Simulation summary

Compound, Theory, Remark, Result
single Co adatom on Sb-substituted Ta(110) (Sb in 1/4 of the top layer), DFT (PBEsol), "not checked against measurements; the adatom is metastable, as it's lower once it enters or rearranges the surface; the adatom is partly embedded, or the surface buckles under it; functionals disagree on its spin; the added element's arrangement is assumed", hopping diffusion barrier in the easiest direction 0.927 eV; barrier for exchange with a surface atom 0.247 eV
isolated N adatom on the bare InAs(110) surface, r2SCAN+rVV10, "this method missed its lab check on barriers; the adatom is metastable, as it's lower once it enters or rearranges the surface; it may sink or react before it hops", hopping diffusion barrier in the easiest direction 1.071 eV
individual Ge atom on the (111) surface of Pd, DFT (PBEsol), the same calculation in r2SCAN+rVV10 missed its lab check on barriers, hopping diffusion barrier in the easiest direction 0.217 eV
individual Fe atom on the (0001) surface of Ru, DFT (PBEsol), the same calculation in r2SCAN+rVV10 missed its lab check on barriers, hopping diffusion barrier in the easiest direction 0.305 eV